Simulation summary

RPBE run on S at the Σ11 (113)[1-10] symmetric tilt grain boundary in bcc Mo, one solute atom per 0.99 nm² (remark: only its sign in r2SCAN was checked against measurements) finished: Rice-Wang strengthening energy per solute atom (positive = strengthening, negative = embrittling), solute left at its as-cleaved site = -1.67 eV
r2SCAN run on fcc Cu Σ17(410)[001] STGB with a solute Al atom, one impurity atom per 0.79 nm² (remark: only its sign was checked against measurements) finished: Rice-Wang strengthening energy per solute atom (positive = strengthening, negative = embrittling), solute left at its as-cleaved site = 0.09 eV, change in work of separation per area, solute retained at the site exposed by cleavage = 0.02 J/m2